Relaxed structures from a DFT study of S on O's site next to Y on Hf's site in HfO2 (P21/c)

They can include metastable forms and reference structures, such as a clean host or a free molecule. Learned potentials proposed many of the starting structures, and made any amorphous part.

A periodic cell (Hf47O95SY, charge +3), relaxed in r2SCAN:
144
Lattice="-4.2421 10.3633 -5.2226 4.2421 10.3633 5.2226 11.0983 -5.1817 -5.2226" pbc="T T T"
Hf 7.717 7.62 -8.935
O 6.188 6.486 -7.985
O 6.562 3.824 -7.816
O 6.656 9.132 -7.696
O 8.473 1.766 -6.995
O 3.387 6.895 -7.026
O 8.519 7.058 -6.814
Hf 5.028 2.779 -6.743
Hf -0.007 8.009 -6.747
Hf 5.067 7.987 -6.739
Y 7.237 5.225 -6.386
Hf 2.181 10.587 -6.353
Hf 7.312 0.216 -6.3
Hf 2.186 5.403 -6.314
Hf 7.156 10.659 -6.301
O 9.026 -0.867 -6.023
O 3.911 4.324 -6.028
O -1.214 9.487 -5.985
O 3.895 9.509 -6.049
O 9.166 4.38 -5.904
O 8.795 9.24 -5.885
O 5.728 1.3 -5.354
O 0.619 11.701 -5.359
O 10.851 -3.842 -5.337
O 10.856 1.309 -5.323
O 0.617 6.521 -5.339
O 5.688 11.749 -5.332
O 10.831 11.668 -5.322
O 5.779 6.533 -5.197
S 8.568 7.755 -5.23
O 6.158 3.785 -5.084
O 1.123 9.038 -5.122
O 6.141 9.112 -5.087
O 2.917 11.246 -4.451
O 8.061 11.256 -4.458
O 8.055 0.897 -4.416
O 2.918 6.05 -4.404
O -2.192 11.262 -4.317
Hf 9.749 -0.205 -4.133
Hf 10.055 4.843 -4.122
Hf 4.614 4.948 -4.12
Hf -0.453 10.152 -4.146
Hf 4.575 10.181 -4.122
Hf 9.819 10.259 -4.082
Hf 9.753 15.32 -4.148
Hf 1.821 12.771 -3.763
Hf 12.053 2.284 -3.681
Hf 6.865 2.383 -3.7
Hf 1.746 7.56 -3.71
Hf 12.033 7.551 -3.727
Hf 6.846 12.753 -3.7
Hf 12.01 12.758 -3.693
Hf 6.592 7.678 -3.595
O 8.505 8.708 -3.47
O 8.59 -1.715 -3.406
O 3.456 3.45 -3.41
O 8.572 3.625 -3.412
O 3.471 8.636 -3.404
O -1.658 8.689 -3.362
O 3.504 13.848 -3.425
O 8.524 13.844 -3.414
O -1.606 13.843 -3.316
O 5.308 1.26 -2.751
O 10.412 6.426 -2.806
O 0.243 11.644 -2.77
O 10.388 1.284 -2.714
O 0.172 6.449 -2.723
O 5.205 6.437 -2.653
O 5.282 11.612 -2.714
O 10.427 11.61 -2.706
O 5.315 16.817 -2.736
O 5.801 -1.251 -2.521
O 0.669 3.921 -2.494
O 5.781 3.936 -2.504
O 10.98 3.883 -2.495
O 0.679 9.123 -2.507
O 5.729 9.105 -2.452
O 10.851 9.095 -2.525
O 0.783 14.314 -2.532
O 5.796 14.291 -2.495
O 7.683 6.737 -2.103
O 12.785 1.581 -1.809
O 2.501 1.702 -1.794
O 7.617 1.751 -1.82
O 2.453 6.919 -1.778
O 12.707 6.919 -1.818
O 7.603 12.039 -1.828
O 2.517 12.101 -1.826
O 2.534 17.264 -1.812
Hf 9.337 7.953 -1.553
Hf -0.598 13.108 -1.613
Hf -0.899 2.802 -1.523
Hf 4.211 2.799 -1.531
Hf 9.298 2.867 -1.534
Hf -0.874 7.982 -1.511
Hf 4.16 7.953 -1.456
Hf 4.24 13.18 -1.512
Hf 1.318 0.219 -1.062
Hf 1.317 5.379 -1.097
Hf 6.428 5.391 -1.1
Hf 11.573 5.399 -1.081
Hf 1.432 10.55 -1.125
Hf 6.416 10.58 -1.055
Hf 1.375 15.793 -1.082
O 3.036 4.288 -0.79
O 8.125 4.309 -0.782
O 13.265 4.288 -0.808
O 8.112 9.396 -0.831
O 3.096 9.503 -0.776
O 3.048 14.671 -0.798
O 9.977 6.522 -0.16
O -0.078 11.615 -0.165
O 4.863 6.505 -0.083
O 4.864 11.696 -0.093
O 0.241 3.841 0.126
O 5.372 3.859 0.092
O 10.457 3.873 0.096
O 0.385 8.948 0.128
O 5.367 9.019 0.142
O 10.471 9.019 0.087
O 0.197 14.225 0.065
O 5.363 14.21 0.118
O 0.247 19.38 0.105
O 7.229 6.139 0.722
O 2.088 6.006 0.794
O 12.289 6.059 0.789
O 2.107 11.208 0.84
O 7.195 11.238 0.785
O 2.068 16.421 0.814
Hf 3.809 4.965 1.082
Hf 8.908 4.991 1.081
Hf 3.812 10.137 1.137
Hf 8.904 10.136 1.067
Hf 3.802 15.333 1.091
Hf 6.017 7.568 1.534
Hf 11.119 7.566 1.512
Hf 5.994 12.726 1.532
O 2.638 8.594 1.822
O 7.713 8.677 1.832
O 2.602 13.837 1.802
O 4.452 6.43 2.519
O 4.428 11.619 2.52
O 4.931 9.109 2.754
Hf 3.366 7.974 3.704

A periodic cell (Hf47O95SY, charge +1), relaxed in r2SCAN:
144
Lattice="-4.2421 10.3633 -5.2226 4.2421 10.3633 5.2226 11.0983 -5.1817 -5.2226" pbc="T T T"
Y 7.625 7.775 -8.989
O 6.152 6.41 -7.831
O 6.617 3.854 -7.718
O 6.57 9.199 -7.683
S 9.058 5.921 -7.64
O 8.48 1.686 -7.057
O 3.348 6.921 -7.014
Hf 5.03 2.759 -6.757
Hf -0.013 8.014 -6.737
Hf 5.061 7.99 -6.726
Hf 7.265 0.216 -6.335
Hf 2.192 5.401 -6.317
Hf 2.215 10.589 -6.331
Hf 7.306 10.593 -6.31
Hf 7.083 5.252 -6.233
O 8.941 -0.886 -6.035
O 3.919 4.316 -6.025
O 8.99 9.36 -6.025
O -1.192 9.544 -5.973
O 3.916 9.502 -6.028
O 8.87 4.119 -5.872
O 10.868 -3.872 -5.375
O 10.871 6.537 -5.395
O 0.648 11.677 -5.352
O 5.705 1.331 -5.34
O 10.834 1.388 -5.343
O 0.624 6.523 -5.333
O 5.662 6.499 -5.273
O 5.748 11.694 -5.345
O 10.854 11.701 -5.342
O 6.162 3.827 -5.067
O 1.17 9.011 -5.116
O 6.226 9.014 -5.103
O 8.125 6.22 -4.675
O 8.021 0.924 -4.439
O 2.903 6.014 -4.388
O 2.977 11.242 -4.437
O 8.069 11.234 -4.44
Hf 9.751 4.968 -4.161
Hf 9.698 -0.149 -4.15
Hf 4.594 4.954 -4.077
Hf -0.302 10.092 -4.11
Hf 4.669 10.137 -4.131
Hf 9.763 10.123 -4.145
O -2.082 11.254 -4.118
Hf 9.764 15.33 -4.119
Hf 6.853 2.386 -3.665
Hf 11.973 2.396 -3.721
Hf 1.774 7.536 -3.686
Hf 11.986 7.55 -3.713
Hf 6.872 7.552 -3.713
Hf 6.863 12.73 -3.72
Hf 11.995 12.717 -3.703
Hf 1.865 12.77 -3.738
O -1.578 8.559 -3.469
O 8.595 -1.723 -3.429
O 3.458 3.424 -3.384
O 3.493 8.629 -3.428
O 8.56 8.677 -3.388
O 3.55 13.847 -3.4
O 8.576 13.815 -3.433
O 8.51 3.583 -3.33
O -1.54 13.875 -3.338
O 10.409 6.444 -2.757
O 0.432 11.656 -2.788
O 5.298 1.266 -2.723
O 10.398 1.315 -2.747
O 0.199 6.429 -2.717
O 5.306 6.431 -2.708
O 5.307 11.614 -2.729
O 10.39 11.59 -2.736
O 5.293 16.824 -2.724
O 5.798 -1.243 -2.505
O 0.68 3.916 -2.516
O 5.76 3.921 -2.471
O 10.905 3.938 -2.513
O 0.705 9.098 -2.488
O 5.802 9.094 -2.491
O 10.893 9.089 -2.519
O 0.792 14.333 -2.49
O 5.844 14.303 -2.506
O 7.664 6.819 -1.882
O 7.635 1.714 -1.82
O 12.737 1.698 -1.825
O 2.518 6.909 -1.802
O 12.724 6.894 -1.824
O 2.581 12.116 -1.777
O 7.595 12.055 -1.821
O 2.508 17.315 -1.79
O 2.453 1.718 -1.703
Hf -0.704 13.267 -1.555
Hf -0.923 2.83 -1.546
Hf 4.197 2.79 -1.488
Hf 9.341 2.835 -1.521
Hf -0.928 7.991 -1.525
Hf 4.235 7.982 -1.525
Hf 9.331 7.984 -1.536
Hf 4.269 13.183 -1.51
Hf 1.273 0.16 -1.124
Hf 1.308 5.418 -1.103
Hf 6.443 5.388 -1.084
Hf 11.56 5.398 -1.101
Hf 1.382 10.606 -1.11
Hf 6.426 10.56 -1.077
Hf 1.381 15.802 -1.079
O 3.017 4.306 -0.788
O 8.135 4.285 -0.754
O 13.276 4.305 -0.797
O 3.065 9.497 -0.818
O 8.131 9.455 -0.785
O 3.094 14.711 -0.817
O 4.884 6.519 -0.117
O 9.997 6.514 -0.128
O 4.877 11.691 -0.104
O 0.124 3.993 0
O 5.349 3.849 0.116
O 10.48 3.85 0.098
O 5.358 9.024 0.124
O 10.457 9.03 0.107
O 0.217 9.081 0.099
O 0.279 14.238 0.102
O 5.383 14.2 0.118
O 0.266 19.411 0.133
O 2.05 6.06 0.797
O 7.202 6.08 0.8
O 12.305 6.059 0.809
O 2.068 11.231 0.8
O 7.175 11.23 0.825
O 2.07 16.392 0.815
Hf 3.794 4.999 1.078
Hf 8.928 4.985 1.089
Hf 3.779 10.146 1.081
Hf 8.895 10.15 1.089
Hf 3.805 15.328 1.086
Hf 6.018 7.56 1.518
Hf 11.115 7.566 1.513
Hf 5.983 12.725 1.54
O 2.607 8.644 1.804
O 7.711 8.671 1.837
O 2.608 13.82 1.79
O 4.443 6.46 2.494
O 4.423 11.604 2.489
O 4.917 9.113 2.73
Hf 3.334 7.974 3.699

A periodic cell (Hf47O95SY, charge -1), relaxed in r2SCAN:
144
Lattice="-4.2421 10.3633 -5.2226 4.2421 10.3633 5.2226 11.0983 -5.1817 -5.2226" pbc="T T T"
Y 7.743 7.629 -8.943
O 6.083 6.325 -7.879
O 6.637 3.844 -7.714
O 6.558 9.241 -7.729
O 8.463 1.742 -6.988
O 3.347 6.933 -6.996
Hf 5.031 2.754 -6.751
Hf 0.009 7.996 -6.749
Hf 5.128 7.966 -6.745
Hf 7.288 0.203 -6.315
Hf 2.201 5.399 -6.311
S 8.215 7.313 -6.335
Hf 2.2 10.562 -6.298
Hf 7.343 10.599 -6.324
Hf 7.128 5.2 -6.226
O 8.989 -0.865 -6.052
O -1.163 9.503 -6.057
O 9.236 9.764 -6.125
O 3.918 4.321 -6.037
O 8.989 4.353 -6.044
O 3.915 9.491 -6.049
O 10.796 -3.875 -5.386
O 5.709 1.312 -5.332
O 10.835 1.37 -5.331
O 0.625 6.524 -5.331
O 5.627 6.47 -5.275
O 10.908 6.541 -5.31
O 0.626 11.7 -5.319
O 5.744 11.698 -5.345
O 10.895 11.746 -5.307
O 6.148 3.767 -5.076
O 1.133 9.023 -5.111
O 6.201 9.043 -5.104
O 7.986 0.811 -4.38
O 2.886 6.005 -4.367
O -2.173 11.121 -4.383
O 2.93 11.208 -4.399
O 8.023 11.195 -4.377
Hf 9.746 -0.191 -4.141
Hf 4.62 4.97 -4.085
Hf 9.712 4.97 -4.116
O 7.84 5.74 -4.115
Hf 4.663 10.127 -4.142
Hf -0.454 10.155 -4.134
Hf 9.776 10.171 -4.15
Hf 9.759 15.33 -4.135
Hf 6.907 7.52 -3.751
Hf 6.862 2.345 -3.666
Hf 11.978 2.402 -3.709
Hf 11.996 7.55 -3.685
Hf 1.753 7.562 -3.685
Hf 1.787 12.745 -3.717
Hf 6.848 12.736 -3.715
Hf 11.992 12.741 -3.686
O 8.617 -1.778 -3.454
O 8.645 3.332 -3.468
O 8.63 8.603 -3.482
O 3.531 13.785 -3.464
O 3.479 3.423 -3.408
O -1.609 8.607 -3.426
O 3.486 8.619 -3.432
O -1.435 13.806 -3.379
O 8.584 13.787 -3.442
O 5.288 1.241 -2.705
O 10.421 1.307 -2.734
O 0.183 6.444 -2.708
O 5.279 6.436 -2.697
O 10.387 6.447 -2.729
O 0.206 11.649 -2.697
O 5.287 11.609 -2.731
O 10.399 11.604 -2.719
O 5.298 16.793 -2.727
O 5.805 -1.256 -2.508
O 0.697 3.933 -2.516
O 5.785 3.918 -2.486
O 10.89 3.961 -2.518
O 0.681 9.122 -2.491
O 5.8 9.097 -2.513
O 10.91 9.106 -2.512
O 5.806 14.292 -2.507
O 0.855 14.371 -2.509
O 2.479 1.745 -1.76
O 7.594 1.742 -1.763
O 12.683 1.816 -1.775
O 2.489 6.939 -1.774
O 12.703 6.924 -1.791
O 7.572 6.991 -1.759
O 2.496 12.123 -1.782
O 7.562 12.096 -1.794
O 2.517 17.308 -1.799
Hf -0.894 2.816 -1.525
Hf 4.215 2.809 -1.5
Hf 9.344 2.796 -1.535
Hf -0.906 8.009 -1.515
Hf 4.234 7.985 -1.529
Hf 9.328 7.993 -1.533
Hf 4.234 13.174 -1.527
Hf -0.656 13.287 -1.5
Hf 1.326 0.212 -1.059
Hf 1.31 5.408 -1.082
Hf 6.451 5.412 -1.11
Hf 11.542 5.402 -1.094
Hf 1.339 10.581 -1.072
Hf 6.419 10.558 -1.096
Hf 1.377 15.822 -1.071
O 8.186 4.356 -0.863
O 3.048 4.339 -0.807
O 13.268 4.335 -0.834
O 3.071 9.52 -0.822
O 8.176 9.538 -0.845
O 3.096 14.719 -0.825
O 4.879 6.533 -0.106
O 9.969 6.52 -0.12
O 4.865 11.698 -0.12
O 0.182 3.936 0.028
O 10.47 3.842 0.097
O 5.372 3.852 0.1
O 5.372 9.031 0.11
O 10.459 9.015 0.105
O 0.225 9.05 0.102
O 0.328 14.244 0.125
O 5.375 14.197 0.107
O 0.242 19.4 0.124
O 2.042 6.032 0.843
O 7.168 6.023 0.823
O 12.256 6.012 0.823
O 2.082 11.217 0.835
O 7.161 11.206 0.824
O 2.091 16.411 0.839
Hf 3.81 4.993 1.092
Hf 8.905 4.973 1.073
Hf 8.897 10.147 1.082
Hf 3.8 10.151 1.094
Hf 3.811 15.326 1.092
Hf 6.01 7.563 1.519
Hf 11.124 7.555 1.524
Hf 5.997 12.729 1.529
O 2.628 8.632 1.782
O 7.745 8.617 1.772
O 2.631 13.808 1.785
O 4.431 6.468 2.514
O 4.435 11.625 2.491
O 4.934 9.115 2.728
Hf 3.351 8.004 3.704
